{"compound": "(100)-oriented YHf₂Re₆ surface", "space_group": "I4₁/amd", "method": "r²SCAN", "surface formation energy [J m⁻²]": 2.7}
{"compound": "(104)-oriented Cs₈PdI₆ surface", "space_group": "P4/mmm", "method": "r2SCAN+rVV10", "remark": "may be polar", "surface formation energy [J m⁻²]": 0.2}
{"compound": "(213̄0)-oriented La₃Ni₂PtAl₃ surface", "space_group": "P6̄2m", "system": "without spin polarization", "method": "r²SCAN", "surface formation energy [J m⁻²]": 1.2}
{"compound": "MgCr2O4", "space_group": "Fd-3m", "system": "(100) surface", "method": "r²SCAN", "surface formation energy [J m⁻²]": 1.6}